{"compound": "gas-phase reaction BEtCl2 → BCl2 + Et", "method": "ωB97M-V//PBE0-D3(BJ)", "remark": "not checked against measurements", "enthalpy of bond dissociation at 298 K [kJ/mol]": 437.3, "reaction Gibbs free energy at 298 K and 1 bar [kJ/mol]": 382, "reaction Gibbs free energy at 500 K and 1 bar [kJ/mol]": 343, "reaction Gibbs free energy at 700 K and 1 bar [kJ/mol]": 305}
{"compound": "the gas-phase reaction PF5 → PF4 + F", "method": "ωB97M(2)//PBE0-D3(BJ)", "enthalpy of bond dissociation at 298 K [kJ/mol]": 542.9}
{"compound": "gas-phase reaction Hf(NH2)(OMe)3 → Hf(NH2)(OMe)2 + OMe", "method": "CCSD(T)//PBE0-D3(BJ)", "remark": "not checked against measurements", "enthalpy of bond dissociation at 298 K [kJ/mol]": 496.4}
{"compound": "the gas-phase reaction SeH(vinyl) → SeH + vinyl", "method": "ωB97M-V//PBE0-D3(BJ)", "remark": "not checked against measurements", "enthalpy of bond dissociation at 298 K [kJ/mol]": 301.6, "reaction Gibbs free energy at 298 K and 1 bar [kJ/mol]": 256, "reaction Gibbs free energy at 500 K and 1 bar [kJ/mol]": 225, "reaction Gibbs free energy at 700 K and 1 bar [kJ/mol]": 194}
{"compound": "gas-phase reaction Zn(OSiMe3)2 → Zn(OSiMe3) + OSiMe3", "method": "PBE0-D3(BJ)", "remark": "not checked against measurements", "enthalpy of bond dissociation at 298 K [kJ/mol]": 412.3, "entropy of reaction at 298 K and 1 bar [J/(mol K)]": 178}
{"compound": "gas-phase reaction W(tBu)F5 → WF5 + tBu", "method": "PBE0-D3(BJ)", "enthalpy of bond dissociation at 298 K [kJ/mol]": 160.4, "entropy of reaction at 298 K and 1 bar [J/(mol K)]": 220}
{"compound": "gas-phase reaction SiCl4(AsH3) → SiCl4 + AsH3", "method": "PBE0-D3(BJ)", "remark": "not checked against measurements; a ligand is only loosely held", "enthalpy of bond dissociation at 298 K [kJ/mol]": 4.3, "entropy of reaction at 298 K and 1 bar [J/(mol K)]": 86}
{"compound": "gas-phase reaction InMe2(CF3) → InMe(CF3) + Me", "method": "r2SCAN-D4//PBE0-D3(BJ)", "remark": "not checked against measurements", "enthalpy of bond dissociation at 298 K [kJ/mol]": 239.4}
{"compound": "gas-phase reaction Cr(CO)5(NCMe) → Cr(CO)4(NCMe) + CO", "system": "NCMe: acetonitrile", "method": "ωB97M-V//PBE0-D3(BJ)", "remark": "this method missed its lab check", "enthalpy of bond dissociation at 298 K [kJ/mol]": 142.9, "reaction Gibbs free energy at 298 K and 1 bar [kJ/mol]": 91, "reaction Gibbs free energy at 500 K and 1 bar [kJ/mol]": 55, "reaction Gibbs free energy at 700 K and 1 bar [kJ/mol]": 19}
{"compound": "gas-phase reaction SiCl3(OMe) → SiCl2(OMe) + Cl", "method": "CCSD(T)//PBE0-D3(BJ)", "enthalpy of bond dissociation at 298 K [kJ/mol]": 466.9}
{"compound": "the gas-phase reaction La(OMe)3 → La(OMe)2 + OMe", "method": "CCSD(T)//PBE0-D3(BJ)", "remark": "not checked against measurements", "enthalpy of bond dissociation at 298 K [kJ/mol]": 445.4}
{"compound": "gas-phase reaction SiI4 → SiI3 + I", "method": "PBE0-D3(BJ)", "enthalpy of bond dissociation at 298 K [kJ/mol]": 262.6, "entropy of reaction at 298 K and 1 bar [J/(mol K)]": 154}